TiGeSi2N4O2 (P1, No. 1), Cl_O defect (next to 2 Si), 16.7% Cl / GGA-PBE / a: 5.144 angstrom / cell parameter along the b axis: 5.595 angstrom / c-axis length: 5.605 angstrom / ⟨d⟩ from the doped site to its 2 NNs: 2.296 angstrom / relative change in volume per atom: 4.350 %
Al4PN2As (Amm2, No. 38) / GGA-PBEsol / mean atomic volume: 15.2 Å3/atom
GaSe, free-standing 2D crystal / GGA-PBE / CBM depth below vacuum: 4.01 eV
CrNaSe2 (R-3m, No. 166), Mg_Cr defect, 14.3% Mg / r²SCAN (remark: doubtful: the moment doesn't fit the electron count, so bands are partly filled on this k-mesh) / theoretical largest Eg near the Fermi energy: 1.135 eV / theoretical energy gap between occupied and unoccupied states: 0.000 eV